Simulation summary

Task: estimate the DFT (PBEsol) result for a neutral Al-site vacancy (V_Al) (site 3 of 6) in Ti2NbMoAl12 (Pmmm, #47) (supercell size: 32 atoms, reference: pure elements).
Answer: ΔEf 2.36 eV

Task: estimate the DFT (PBE) result for a neutral Co-site vacancy (V_Co) in CrFeCoSi (F-43m, #216) (supercell size: 32 atoms, reference: pure elements) (remark: doubtful).
Answer: ΔEf 1.16 eV

Q: What does r2SCAN+D3(BJ) give for a neutral W-site vacancy (V_W) (site 3 of 3) in TaW3S8 (Pmm2, #25) (supercell size: 24 atoms, reference: pure elements)?
A: The ΔEf is 6.55 eV.

Task: estimate the DFT (PBE) result for a neutral Hf-site vacancy (V_Hf) in ordered Hf0.5Zr0.5C (R-3m, #166) (supercell size: 28 atoms, reference: pure elements).
Answer: ΔEf 9.18 eV

Q: What does SevenNet-0 (machine-learned potential) give for neutral Te on the Ge site (Te_Ge) in rhombohedral GeTe (biaxially strained by +1.6% in the (0001) plane, supercell of 32 atoms, germanium-rich)?
A: The ΔEf is 0.81 eV.

Task: estimate the revTPSS result for a neutral Te interstitial in W3MoSe7Te (P3m1) (36-atom cell, from the pure elements) (remark: doubtful: it includes the strain energy of another functional's geometry).
Answer: ΔEf 2.31 eV

Measurements on Mg (P63/mmc) find a vacancy formation energy of 0.89 eV (single-vacancy assignment uncertain).
Task: estimate the PET-OMat-S (machine-learned potential) result for a neutral Mg vacancy in hcp Mg (P63/mmc) (36-atom cell, from the pure elements).
Answer: ΔEf 0.85 eV

Task: estimate the DFT-LDA result for neutral Zr on the Hf site (Zr_Hf) in ordered Hf0.5Zr0.5O2 (P2_1/c, #14) (supercell size: 36 atoms, reference: pure elements) (remark: doubtful).
Answer: ΔEf 0.43 eV

Task: estimate the PET-OMat-S (machine-learned potential) result for a neutral Li interstitial defect (Li_i) in InP (in the phosphorus-rich limit, using a cell of 32 atoms).
Answer: ΔEf -0.65 eV

Task: estimate the DFT (PBE) result for a neutral Na-site vacancy (V_Na) in ilmenite NaNbO3 (supercell size: 40 atoms, reference: pure elements) (remark: doubtful: it includes the strain energy of another functional's geometry).
Answer: ΔEf 4.99 eV

Q: What does DFT (PBE) give for a neutral O interstitial defect (O_i) in TiSi2-type RuAl2 (in the ruthenium-rich limit, using a cell of 24 atoms) (remark: doubtful: it includes the strain energy of another functional's geometry)?
A: The ΔEf is 0.05 eV.

Q: What does DFT (PBEsol) give for a neutral Sn-site vacancy (V_Sn) in A15 Nb3Sn (in the tin-rich limit, using a cell of 32 atoms)?
A: The ΔEf is 4.71 eV.

Q: What does MACE-MPA-0 (machine-learned potential) give for a neutral W-site vacancy (V_W) (site 1 of 2) in ordered W0.5Mo0.5N (P3m1, #156) (supercell size: 32 atoms, reference: pure elements)?
A: The ΔEf is -0.10 eV.

Task: estimate the SevenNet-l3i5+D3(BJ) (machine-learned potential) result for a neutral In-site vacancy (V_In) (site 2 of 2) in YScInN3 (Pmmm, #47) (supercell size: 24 atoms, reference: pure elements).
Answer: ΔEf 4.89 eV

Task: estimate the rev-vdW-DF2 result for a neutral Mo-site vacancy (V_Mo) (site 1 of 3) in WMo3Se2Te6 (P3m1, #156) (supercell size: 36 atoms, reference: pure elements) (remark: doubtful: it includes the strain energy of another functional's geometry).
Answer: ΔEf 3.66 eV

Q: What does r2SCAN meta-GGA give for a neutral Si-site vacancy (V_Si) (site 2 of 4) in Ti3IrSi4 (Pm, #6) (supercell size: 32 atoms, reference: pure elements)?
A: The ΔEf is 1.15 eV.

Task: estimate the DFT (PBEsol) result for a neutral Bi-site vacancy (V_Bi) in SnBi (Imm2, #44) (biaxially strained by +2.4% in the (100) plane, supercell of 32 atoms, tin-rich).
Answer: ΔEf 0.77 eV

Q: What does DFT-LDA give for neutral As on the Sb site (As_Sb) (site 1 of 2) in Ga3AsSb2 (P3m1, #156) (+3% biaxial strain in the (0001) plane (cubic {111}), 24-atom supercell, referenced to the pure elements)?
A: The ΔEf is -0.15 eV.

Task: estimate the DFT (PBEsol) result for neutral Ga on the As site (Ga_As) (site 3 of 4) in GaB5As6 (Pmm2, #25) (supercell size: 24 atoms, reference: pure elements) (remark: doubtful).
Answer: ΔEf 1.89 eV

Q: What does DFT (PBEsol) give for a neutral O vacancy (site 2 of 4) in LuScSi2O7 (C2) (33-atom cell, from the pure elements)?
A: The ΔEf is 6.05 eV.

Task: estimate the rSCAN result for neutral Si on the N site (Si_N) in willemite-II Si3N4 (in the silicon-rich limit, using a cell of 28 atoms) (remark: doubtful: it includes the strain energy of another functional's geometry).
Answer: ΔEf 6.03 eV

Q: What does MACE-MPA-0 (machine-learned potential) give for a neutral Li self-interstitial (Li_i) in Li16Nb2N8O (R-3, #148) (supercell size: 27 atoms, reference: pure elements)?
A: The ΔEf is 1.04 eV.

Q: What does MACE-MPA-0+D3(BJ) (machine-learned potential) give for a neutral O self-interstitial (O_i) in Hf2ZrTiO8 (I-42m, #121) (supercell size: 24 atoms, reference: pure elements)?
A: The ΔEf is 1.84 eV.

Q: What does DFT (PBEsol) give for a neutral P self-interstitial (P_i) in ordered AlP0.75As0.25 (Pm, #6) (supercell size: 32 atoms, reference: pure elements)?
A: The ΔEf is 2.97 eV.